When KHBr2 (space group P63/mmc) is calculated with PBEsol, the average electron effective mass is 0.43 m0.
We ran HISS on ScBiO4 (space group P2/c) and found that its average electron effective mass is 0.45 m0.
We ran PBEsol on InAl5As6 (space group No. 6) (remark: doubtful) and found that its average electron effective mass is 0.32 m0.
When a 2D sheet of ZrTeS4 (space group No. 12) (3 layers thick) is calculated with MS-B86bl (remark: doubtful), the average electron effective mass is 0.32 m0.
We ran LDA on YHI2 (space group No. 160) (remark: doubtful) and found that its average electron effective mass is 0.77 m0.
When Bi2Sb4SeTe8 (space group No. 12) is calculated with r2SCAN+D3(BJ), the average electron effective mass is 0.12 m0.
When KHSe3 (space group No. 2) is calculated with PBEsol, the average electron effective mass is 0.29 m0.
We ran r2SCAN on HfTi3Se8 (space group No. 1) (remark: doubtful) and found that its average electron effective mass is 2.31 m0.
We ran HSE06+D3(BJ) on a sheet of Na2ZrCl6 (space group R-3) (2 layers) (remark: doubtful: the result may have an error that comes from the set-up or the analysis) and found that its average electron effective mass is 2.57 m0.
We ran HSE06 on SnZrO3 (space group No. 148) (remark: doubtful) and found that its average electron effective mass is 0.89 m0.
When CsAg2BrCl2 (space group No. 63) is calculated with r2SCAN, the average electron effective mass is 0.43 m0.
When MgLu2TiO6 (space group R-3) is calculated with r2SCAN (remark: doubtful), the average electron effective mass is 2.81 m0.
When CsAlSe2 (space group No. 15) is calculated with HSEsol, the average electron effective mass is 0.28 m0.
When Rb3K2AgSb2 (space group No. 166) is calculated with MS-B86bl, the average electron effective mass is 0.21 m0.
We ran sX-LDA on Rb2HOCl (space group P21/m) and found that its average electron effective mass is 0.43 m0.
We ran r2SCAN+rVV10 on Al2Te5 (space group No. 36) and found that its average electron effective mass is 0.35 m0.